Computed values

Pb4Te2SSe in Pmmm was studied in DFT (r2SCAN), where its Voigt–Reuss–Hill shear modulus equals 27.60 GPa, its VRH-averaged elastic modulus E equals 69.24 GPa, its VRH Poisson's ratio equals 0.255, its longitudinal sound speed in the polycrystalline material equals 3.273 km s⁻¹, its shear sound speed (polycrystalline) equals 1.878 km s⁻¹ and its θD from the mean sound velocity equals 196.2 K.
Within PET-OMAD-S (machine-learned potential), Na₆AsPS₄Se₄ in P1, triclinic is found to have a Voigt–Reuss–Hill shear modulus of 9.13 GPa, a VRH-averaged elastic modulus E of 24.26 GPa, a frequency of the highest optical mode at Γ in the computed cell of 525.0 cm⁻¹ and a mixing enthalpy with respect to P21 Na₃PS₂Se₂ and P21 Na₃AsS₂Se₂ of -0.203 meV per atom.
Within PET-OMat-S (machine-learned potential), ordered Mo₀.₅W₀.₅VO₄ in P1, triclinic (remark: doubtful) is found to have a Voigt–Reuss–Hill shear modulus of 86.46 GPa, a VRH-averaged elastic modulus E of 225.7 GPa, a frequency of the highest optical mode at Γ in the computed cell of 823.9 cm⁻¹, a VRH Poisson's ratio of 0.305, a longitudinal sound speed in the polycrystalline material of 7.086 km s⁻¹ and a shear sound speed (polycrystalline) of 3.754 km s⁻¹.
ordered Sc₀.₆In₀.₄N in Immm, orthorhombic was studied in PET-MAD-S 1.6 (machine-learned potential), where its Voigt–Reuss–Hill shear modulus equals 125.9 GPa, its VRH-averaged elastic modulus E equals 309.8 GPa, its VRH Poisson's ratio equals 0.230, its longitudinal sound speed in the polycrystalline material equals 7.661 km s⁻¹, its shear sound speed (polycrystalline) equals 4.538 km s⁻¹ and its θD from the mean sound velocity equals 657.3 K.
Within DFT (PBEsol), Cs2SnI6 in Fm-3m (remark: doubtful) is found to have a Voigt–Reuss–Hill shear modulus of 3.51 GPa, a VRH-averaged elastic modulus E of 9.55 GPa, an elastic tensor component C11 of 12.71 GPa, an elastic tensor component C12 of 10.84 GPa, an elastic tensor component C44 of 7.77 GPa and a VRH Poisson's ratio of 0.361.
Within PET-OMat-S (machine-learned potential), SnGeSi₄ in P3m1, trigonal is found to have a Voigt–Reuss–Hill shear modulus of 45.41 GPa, a VRH-averaged elastic modulus E of 111.6 GPa, an elastic tensor component C11 of 133.4 GPa, an elastic tensor component C12 of 37.19 GPa, an elastic tensor component C13 of 32.24 GPa and an elastic tensor component C33 of 147.4 GPa.
Sn₆CuAu₂Pd₃ in P3̄m1, trigonal was studied in SevenNet-0 (machine-learned potential), where its Voigt–Reuss–Hill shear modulus equals 13.07 GPa, its VRH-averaged elastic modulus E equals 37.23 GPa, its elastic tensor component C11 equals 90.88 GPa, its elastic tensor component C12 equals 79.02 GPa, its elastic tensor component C13 equals 69.91 GPa and its elastic tensor component C33 equals 129.2 GPa.
Ni₂PdPtGe₄ in Pm, monoclinic was studied in MACE-MPA-0 (machine-learned potential), where its Voigt–Reuss–Hill shear modulus equals 45.70 GPa and its VRH-averaged elastic modulus E equals 121.9 GPa.
ordered GaTe₀.₂₅Se₀.₅S₀.₂₅ in P2/m, monoclinic was studied in PET-OMat-S+D3(BJ) (machine-learned potential), where its Voigt–Reuss–Hill shear modulus equals 16.84 GPa and its VRH-averaged elastic modulus E equals 42.59 GPa.
SnGeSi₁₀ in Pm, monoclinic was studied in DFT (PBEsol), where its Voigt–Reuss–Hill shear modulus equals 55.24 GPa, its VRH-averaged elastic modulus E equals 136.3 GPa, its frequency of the highest optical mode at Γ in the computed cell equals 498.0 cm⁻¹, its mixing enthalpy with respect to P21/m GeSi₅ and P21/m SnSi₅ equals 4.067 meV per atom, its VRH Poisson's ratio equals 0.234 and its empirically estimated Vickers hardness equals 8.341 GPa.
Within PET-OMat-S+D3(BJ) (machine-learned potential), ordered Ge₁.₅Si₁.₅N₄ in P6̄, hexagonal is found to have a Voigt–Reuss–Hill shear modulus of 95.29 GPa, a VRH-averaged elastic modulus E of 247.1 GPa, an elastic tensor component C11 of 335.6 GPa, an elastic tensor component C12 of 157.2 GPa, an elastic tensor component C13 of 95.44 GPa and an elastic tensor component C33 of 456.0 GPa.
Within Stillinger-Weber (force field), Zn₆Te₂SSe₃ in C2, monoclinic is found to have a Voigt–Reuss–Hill shear modulus of 33.03 GPa, a VRH-averaged elastic modulus E of 86.52 GPa, a frequency of the highest optical mode at Γ in the computed cell of 413.8 cm⁻¹, a mixing enthalpy with respect to P4̄m2 Zn₂SSe and P4̄m2 Zn₂TeSe of 9.096 meV per atom, a VRH Poisson's ratio of 0.310 and a longitudinal sound speed in the polycrystalline material of 4.784 km s⁻¹.
cubic InN was studied in PET-MAD-S 1.6 (machine-learned potential), where its Voigt–Reuss–Hill shear modulus equals 52.99 GPa, its VRH-averaged elastic modulus E equals 141.0 GPa, its elastic tensor component C11 equals 174.2 GPa, its elastic tensor component C12 equals 120.6 GPa, its elastic tensor component C44 equals 83.40 GPa and its VRH Poisson's ratio equals 0.330.
Within GFN1-xTB (tight binding), AgCu₃Cl₄ in P4̄3m, cubic is found to have a Voigt–Reuss–Hill shear modulus of 10.11 GPa, a VRH-averaged elastic modulus E of 28.59 GPa, a frequency of the highest optical mode at Γ in the computed cell of 246.4 cm⁻¹, a mixing enthalpy with respect to F4̄3m CuCl and F4̄3m AgCl of -6.924 meV per atom, a VRH Poisson's ratio of 0.414 and a longitudinal sound speed in the polycrystalline material of 4.098 km s⁻¹.
Within MACE-MPA-0+D3(BJ) (machine-learned potential), ordered BiSb₃Se₀.₅S₂.₅Te₃ in Pm, monoclinic is found to have a Voigt–Reuss–Hill shear modulus of 16.93 GPa, a VRH-averaged elastic modulus E of 43.86 GPa, a frequency of the highest optical mode at Γ in the computed cell of 250.4 cm⁻¹, a mixing enthalpy with respect to R3m BiSb₃Se₃Te₃ and R3m BiSb₃S₃Te₃ of -0.821 meV per atom and a VRH Poisson's ratio of 0.295.
Within MACE-MPA-0 (machine-learned potential), Al₃Ni₄CoSi₂ in Amm2, orthorhombic is found to have a Voigt–Reuss–Hill shear modulus of 52.50 GPa, a VRH-averaged elastic modulus E of 143.7 GPa, a frequency of the highest optical mode at Γ in the computed cell of 358.2 cm⁻¹, a mixing enthalpy with respect to Cmmm CoNi₄Al₅ and Cmmm CoNi₄Si₅ of -41.76 meV per atom, a VRH Poisson's ratio of 0.368 and a longitudinal sound speed in the polycrystalline material of 6.357 km s⁻¹.